With LDA, we obtain for R-type 2L-WS$_{2}$ in a sliding-induced stacking transition from AbA BcB to AbA CaC (compressed along the stacking direction at 0.5 GPa, stacking written bottom first, anions in caps) (remark: not checked against measurements) a shear domain-wall energy per unit length in the FK model of 1.213 eV/nm, an energy per unit length of a tensile strain soliton (FK model) of 1.921 eV/nm and a Frenkel–Kontorova soliton width for a tensile wall of 5.67 nm.
Calculations on a parallel bilayer of MoS2 sliding from AbA BcB to AbA CaC stacking (at +4% biaxial strain, sites lettered from the bottom, anions in capitals) with r²SCAN+rVV10 (remark: not checked against measurements) yield a shear domain-wall energy per unit length in the FK model of 0.857 eV/nm, an energy per unit length of a tensile strain soliton (FK model) of 1.406 eV/nm and a Frenkel–Kontorova soliton width for a tensile wall of 5.85 nm.
Calculations on bilayer BN (0° twist, sliding from Ab Bc to Ab Ca) (site order: bottom to top, uppercase = anion) with r²SCAN+rVV10 (remark: not checked against measurements) yield a shear domain-wall energy per unit length in the FK model of 0.753 eV/nm, an energy per unit length of a tensile strain soliton (FK model) of 1.199 eV/nm and a Frenkel–Kontorova soliton width for a tensile wall of 10.88 nm.
Calculations on a bilayer of α-In2Se3 (fourfold side up) on α-In2Se3 (fourfold side down) sliding from AbBcA BaCcB to AbBcA CbAaC stacking (under a vertical pressure of 0.5 GPa, sites lettered from the bottom, anions in capitals) with LDA (remark: not checked against measurements; a layer's own planes slip at some shifts, so it may keep its form only by symmetry) yield a shear domain-wall energy per unit length in the FK model of 0.794 eV/nm, an energy per unit length of a tensile strain soliton (FK model) of 1.478 eV/nm and a Frenkel–Kontorova soliton width for a tensile wall of 5.09 nm.
Calculations on R-type 2L-MoSe$_{2}$ in a sliding-induced stacking transition from AbA BcB to AbA CaC (+1% in-plane biaxial strain, sites labeled bottom to top, uppercase for anions and lowercase for cations) with optB86b-vdW (remark: not checked against measurements; sensitive to the choice of valence shells) yield a shear domain-wall energy per unit length in the FK model of 0.893 eV/nm, an energy per unit length of a tensile strain soliton (FK model) of 1.430 eV/nm and a Frenkel–Kontorova soliton width for a tensile wall of 5.80 nm.
With r²SCAN+rVV10, we obtain for an antiparallel-stacked PtSe$_{2}$ bilayer (interlayer sliding, AbC AcB → AbC BaC) (site order: bottom to top, uppercase = anion) (remark: not checked against measurements) a shear domain-wall energy per unit length in the FK model of 0.895 eV/nm, an energy per unit length of a tensile strain soliton (FK model) of 1.492 eV/nm and a Frenkel–Kontorova soliton width for a tensile wall of 5.21 nm.
Calculations on an antiparallel-stacked SnSe$_{2}$ bilayer (interlayer sliding, AbC AcB → AbC BaC) (-2% in-plane biaxial strain, sites labeled bottom to top, uppercase for anions and lowercase for cations) with optB86b-vdW (remark: not checked against measurements; sensitive to the choice of valence shells) yield a shear domain-wall energy per unit length in the FK model of 0.775 eV/nm, an energy per unit length of a tensile strain soliton (FK model) of 1.287 eV/nm and a Frenkel–Kontorova soliton width for a tensile wall of 5.59 nm.
Calculations on an antiparallel-stacked HfSe$_{2}$ bilayer (interlayer sliding, AbC AcB → AbC BaC) (compressed along the stacking direction at 4 GPa, stacking written bottom first, anions in caps) with rev-vdW-DF2 (remark: not checked against measurements; sensitive to the choice of valence shells) yield a shear domain-wall energy per unit length in the FK model of 1.076 eV/nm, an energy per unit length of a tensile strain soliton (FK model) of 1.684 eV/nm and a Frenkel–Kontorova soliton width for a tensile wall of 4.14 nm.
With rev-vdW-DF2, we obtain for bilayer InSe (parallel, AbbA BccB → AbbA CaaC sliding) (compressed along the stacking direction at 8 GPa, stacking written bottom first, anions in caps) (remark: not checked against measurements; sensitive to the choice of valence shells) a shear domain-wall energy per unit length in the FK model of 1.377 eV/nm, an energy per unit length of a tensile strain soliton (FK model) of 2.274 eV/nm and a Frenkel–Kontorova soliton width for a tensile wall of 2.31 nm.
Calculations on an antiparallel-stacked ZrSe$_{2}$ bilayer (interlayer sliding, AbC AcB → AbC BaC) (site order: bottom to top, uppercase = anion) with optB86b-vdW (remark: not checked against measurements; sensitive to the choice of valence shells) yield a shear domain-wall energy per unit length in the FK model of 0.617 eV/nm, an energy per unit length of a tensile strain soliton (FK model) of 0.971 eV/nm and a Frenkel–Kontorova soliton width for a tensile wall of 6.86 nm.
Calculations on R-type 2L-WSe$_{2}$ in a sliding-induced stacking transition from AbA BcB to AbA CaC (compressed along the stacking direction at 4 GPa, stacking written bottom first, anions in caps) with rev-vdW-DF2 (remark: not checked against measurements; sensitive to the choice of valence shells) yield a shear domain-wall energy per unit length in the FK model of 1.508 eV/nm, an energy per unit length of a tensile strain soliton (FK model) of 2.357 eV/nm and a Frenkel–Kontorova soliton width for a tensile wall of 3.99 nm.
With r²SCAN+rVV10, we obtain for a parallel H-MoTe$_{2}$ homobilayer along the lateral displacement pathway from AbA BcB to AbA CaC (compressed along the stacking direction at 0.5 GPa, stacking written bottom first, anions in caps) (remark: not checked against measurements) a shear domain-wall energy per unit length in the FK model of 0.926 eV/nm, an energy per unit length of a tensile strain soliton (FK model) of 1.491 eV/nm and a Frenkel–Kontorova soliton width for a tensile wall of 5.29 nm.
With optB86b-vdW, we obtain for an antiparallel-stacked SnS$_{2}$ bilayer (interlayer sliding, AbC AcB → AbC BaC) (-2% in-plane biaxial strain, sites labeled bottom to top, uppercase for anions and lowercase for cations) (remark: not checked against measurements; sensitive to the choice of valence shells) a shear domain-wall energy per unit length in the FK model of 0.745 eV/nm, an energy per unit length of a tensile strain soliton (FK model) of 1.224 eV/nm and a Frenkel–Kontorova soliton width for a tensile wall of 6.28 nm.
Calculations on an antiparallel-stacked PtS$_{2}$ bilayer (interlayer sliding, AbC AcB → AbC BaC) (-4% in-plane biaxial strain, sites labeled bottom to top, uppercase for anions and lowercase for cations) with LDA (remark: not checked against measurements) yield a shear domain-wall energy per unit length in the FK model of 0.869 eV/nm, an energy per unit length of a tensile strain soliton (FK model) of 1.547 eV/nm and a Frenkel–Kontorova soliton width for a tensile wall of 4.84 nm.
With LDA, we obtain for an antiparallel bilayer of HfS2 sliding from AbC AcB to AbC BaC stacking (under a vertical pressure of 1 GPa, sites lettered from the bottom, anions in capitals) (remark: not checked against measurements) a shear domain-wall energy per unit length in the FK model of 0.780 eV/nm, an energy per unit length of a tensile strain soliton (FK model) of 1.213 eV/nm and a Frenkel–Kontorova soliton width for a tensile wall of 6.30 nm.